PBEsol on HSE06 geometries run on cubic Y2O3, Al–Ca defect pair (Al_{Y}–Ca_{Y}), charge 0, spin 1/2, on the Y site with 6 O at a mean 2.28 Å and the Y site with 6 O at a mean 2.28 Å, about C1 symmetry, nucleus: Y with 6 O at 2.23 to 2.38 Å, 2.28 Å from the atom with the most spin (remark: a lower, rearranged state exists; the isotropic part lacks core polarization) finished: isotropic ⁸⁹Y hyperfine coupling a = 5.45 MHz, axial ⁸⁹Y hyperfine coupling b (A∥ = a + 2b) = -0.01 MHz